According to HSEsol, In₅As₃Se₃ in Cm, #8 has a magnetic moment of 0.0 μB per atom. At the r2SCAN+rVV10 level, Al₂GaN₃ in Cm, #8 shows a magnetic moment of 0.0 μB per atom. At the r2SCAN level, W₂TaSi₆ in C222, #21 shows a magnetic moment of 0.0 μB per atom. At the r2SCAN level, SnAlCuS₄ in Imma, #74 shows a magnetic moment of 0.0 μB per atom. At the r2SCAN+rVV10 level, Au₃Hf in Pmmn, #59 shows a magnetic moment of 0.0 μB per atom. According to r2SCAN, calcium copper oxychloride in I4/mmm, #139 has a magnetic moment of 0.0 μB per atom. According to r2SCAN, Bi₂Rh₂Li₃ in R3̄m, #166 has a magnetic moment of 0.0 μB per atom. At the r2SCAN level, Al₂Cu₄La in I4/mmm, #139 shows a magnetic moment of 0.0 μB per atom. According to r2SCAN+rVV10, Bi₃Sr₅ in P6₃/mcm, #193 (remark: the magnetic order is undecided) has a magnetic moment of 0.1 μB per atom. At the r2SCANh level, Ga₈HgMg₁₅P₈N₃₂ in P1, #1 shows a magnetic moment of 0.0 μB per atom. At the HSE06+D3 level, BiGa₂As in I4̄2d, #122 shows a magnetic moment of 0.0 μB per atom. At the r2SCAN+rVV10 level, LiEr3In4 in Im-3m (remark: 4f moments left out) shows a magnetic moment of 0.0 μB per atom. At the r2SCAN level, NaCuTe2 in P4/nmm shows a magnetic moment of 0.0 μB per atom. According to r2SCAN, Re4As5S4 in F-43m has a magnetic moment of 0.0 μB per atom. At the r2SCAN+rVV10 level, Cd₂Mg₂Te₃Se in P4̄m2, #115 shows a magnetic moment of 0.0 μB per atom. At the HSE06 level, TiPmSbO₆ in P312, #149 (remark: 4f moments left out) shows a magnetic moment of 0.0 μB per atom. At the r2SCAN level, ZrHf₇Mg₁₆O₃₂ in C2/m, #12 shows a magnetic moment of 0.0 μB per atom. At the r2SCAN+rVV10 level, Ni₃S₈ in R3̄, #148 shows a magnetic moment of 0.1 μB per atom. According to HSE06, MoAl₇La₂₄O₄₈ in Cm, #8 (remark: the magnetic order is undecided) has a magnetic moment of 0.0 μB per atom. According to r2SCAN, Rh₃YC in Pm3̄m, #221 has a magnetic moment of 0.0 μB per atom. At the r2SCAN level, GeTe₂O₆ in P2₁/c, #14 shows a magnetic moment of 0.0 μB per atom. At the r2SCAN level, CuAg₂SbO₄ in P1, #1 shows a magnetic moment of 0.0 μB per atom. At the r2SCAN+rVV10 level, BiPtS in P213 shows a magnetic moment of 0.0 μB per atom. At the r2SCAN level, Li3PaSe4 in P2/c shows a magnetic moment of 0.0 μB per atom.